* TeS₇ (space group P2₁, monoclinic): r²SCAN+rVV10 D_calc 2.61 g/cc, energy relative to competing phases 32 meV/atom, atomisation energy per atom 2.97 eV per atom
* Ge₂Te (space group P3m1, trigonal): r²SCAN+rVV10 D_calc 5.90 g/cc, energy relative to competing phases 39 meV/atom, atomisation energy per atom 3.55 eV per atom, N(E_F) 0.11 per eV per atom
* TiNbSn₂ (space group P6₃/mmc, hexagonal): r2SCAN D_calc 7.83 g/cc, energy relative to competing phases 288 meV/atom, atomisation energy per atom 4.39 eV per atom, N(E_F) 0.82 per eV per atom
* Ba₃Sb₂P₄ (space group P2₁/c, monoclinic): r2SCAN D_calc 4.62 g/cc, atomisation energy per atom 3.68 eV per atom
* DyFeO3 (space group R3c): r2SCAN D_calc 7.65 g/cc [measured: DyFeO3 (Pnma): density 7.816 g/cm³ (single crystal, X-ray density, X-ray diffraction)]
* K₄Mg₂OsTaO₆F₆ (space group P3m1, trigonal): r²SCAN+rVV10 D_calc 4.93 g/cc, energy relative to competing phases 96 meV/atom, atomisation energy per atom 5.17 eV per atom
* ZnRh₂O₅ (space group Pnma, orthorhombic): r2SCAN D_calc 6.78 g/cc, energy relative to competing phases 61 meV/atom, atomisation energy per atom 4.38 eV per atom, N(E_F) 0.25 per eV per atom
* manganese(II) phosphide (Mn₃P₂) (space group P-3m1, trigonal): r2SCAN D_calc 4.65 g/cc, energy relative to competing phases 25 meV/atom, atomisation energy per atom 3.82 eV per atom, N(E_F) 0.14 per eV per atom [measured: Mn3P2 (phase not stated): density 5.12 g/cm³ (291 K)]
* BeCN2 (space group R-3m): r2SCAN D_calc 1.58 g/cc, energy relative to competing phases 370 meV/atom, atomisation energy per atom 5.47 eV per atom
* Zr₂SnO₆ (space group Pbcn, orthorhombic): r²SCAN+rVV10 D_calc 6.07 g/cc, energy relative to competing phases 46 meV/atom, atomisation energy per atom 6.75 eV per atom
* Sr₃SnO₄ (space group Cm, monoclinic): r2SCAN D_calc 5.39 g/cc, energy relative to competing phases 76 meV/atom, atomisation energy per atom 5.07 eV per atom
* AgMnSbO₄F₂ (space group P-1, triclinic): r²SCAN+U+rVV10 D_calc 6.26 g/cc, energy relative to competing phases 1 meV/atom, N(E_F) 0.10 per eV per atom
* Ba₂Sm₂Zn₂MnFeO₁₀ (space group P-4m2, tetragonal): r2SCAN D_calc 6.86 g/cc
* Ta₂MnCoRu₄ (space group P4/mmm, tetragonal): r2SCAN D_calc 12.63 g/cc, energy relative to competing phases 67 meV/atom, atomisation energy per atom 6.40 eV per atom, N(E_F) 0.88 per eV per atom
* HfMo₂Mn (space group P4/nmm, tetragonal): r2SCAN D_calc 10.66 g/cc, energy relative to competing phases 81 meV/atom, atomisation energy per atom 5.27 eV per atom, N(E_F) 0.50 per eV per atom
* Y₂CoVN₄ (space group P2₁/c, monoclinic): r2SCAN D_calc 6.13 g/cc, energy relative to competing phases 70 meV/atom, atomisation energy per atom 5.86 eV per atom, N(E_F) 0.04 per eV per atom
* ordered Sc₀.₆In₀.₄N (space group P-3m1, trigonal): r2SCAN D_calc 6.08 g/cc, energy relative to competing phases 80 meV/atom, atomisation energy per atom 5.35 eV per atom
* PdRu₂O₄ (space group P2₁/c, monoclinic): r2SCAN D_calc 7.80 g/cc, energy relative to competing phases 164 meV/atom, atomisation energy per atom 4.87 eV per atom, N(E_F) 0.43 per eV per atom
* MoAgSi₂ (space group P4/nmm, tetragonal): r2SCAN D_calc 7.48 g/cc, energy relative to competing phases 33 meV/atom, atomisation energy per atom 4.78 eV per atom, N(E_F) 0.15 per eV per atom
* Cd₄NiO₅ (space group R-3m, rhombohedral): r²SCAN+U D_calc 8.01 g/cc
* palladium ditelluride (PdTe₂) (space group P-3m1, trigonal): PBEsol D_calc 8.38 g/cc, energy relative to competing phases -49 meV/atom, N(E_F) 0.48 per eV per atom [measured: density 8.3 g/cm³ (Cd(OH)2 (C6) type, single crystal, X-ray density)]
* Ga₃SbAs₂ (space group I-4m2, tetragonal): r²SCAN+rVV10 D_calc 5.45 g/cc, energy relative to competing phases 24 meV/atom, atomisation energy per atom 3.34 eV per atom
* In₉B (space group P-31m, trigonal): r2SCAN D_calc 7.03 g/cc, energy relative to competing phases 206 meV/atom, atomisation energy per atom 2.57 eV per atom, N(E_F) 0.40 per eV per atom
* MgCo2Sn (space group Fm-3m): r2SCAN D_calc 7.54 g/cc, energy relative to competing phases 134 meV/atom, atomisation energy per atom 3.57 eV per atom, N(E_F) 0.24 per eV per atom